Simulation summary

According to r²SCAN, AlInO3 [R-3] has a C15 of 25.2 GPa.

At the r2SCAN+rVV10 level, Zr4SiTe5 [C2/m] shows a C46 of -6.2 GPa.

At the r²SCAN level, F7Rb3Se [P4/mbm] shows a C11 of 32.8 GPa, a C12 of 25.7 GPa, a C13 of 21.6 GPa, a C33 of 51.2 GPa, a C44 of 20.4 GPa and a C66 of 16.5 GPa.

At the r²SCAN level, UReB4 [Pbam] shows a C11 of 546 GPa, a C12 of 104 GPa, a C13 of 136 GPa, a C22 of 549 GPa, a C23 of 130 GPa and a C33 of 444 GPa.

At the r²SCAN level, C15 LaMg2 [Fd-3m] shows a C11 of 61.1 GPa, a C12 of 25.5 GPa and a C44 of 25.1 GPa.

At the r2SCAN+U level, CoO3Sc perovskite shows a C44 of 83.4 GPa, a C55 of 163 GPa and a C66 of 129 GPa.

According to r²SCAN, Al2CrIr2PdTi2 [P-4m2] has a C11 of 332 GPa, a C12 of 86.9 GPa, a C13 of 169 GPa, a C33 of 258 GPa, a C44 of 124 GPa and a C66 of 44.6 GPa.

At the r²SCAN level, Ga8Ir2Mn [C2/m] shows a C44 of 17.1 GPa, a C55 of 37.4 GPa, a C66 of 62.4 GPa, a C15 of 8.2 GPa, a C25 of -9.4 GPa and a C35 of 29.8 GPa.

According to r2SCAN+U, CaMn2SbO4 [C2/c] has a C46 of 3.9 GPa.

At the r²SCAN level, RuOF [P42/m] shows a C11 of 326 GPa, a C12 of 32.0 GPa, a C13 of 147 GPa, a C33 of 329 GPa, a C44 of 53.3 GPa and a C66 of 14.3 GPa.

At the r²SCAN level, B14NiY4 [P4/mnc] shows a C11 of 456 GPa, a C12 of 83.1 GPa, a C13 of 57.4 GPa, a C33 of 392 GPa, a C44 of 143 GPa and a C66 of 163 GPa.

At the r²SCAN level, brannerite-type CuO6V2 [C2/m] (remark: elastically unstable) shows a C44 of -44.7 GPa, a C55 of 58.7 GPa, a C66 of 19.2 GPa, a C15 of -27.2 GPa, a C25 of -54.1 GPa and a C35 of -62.2 GPa.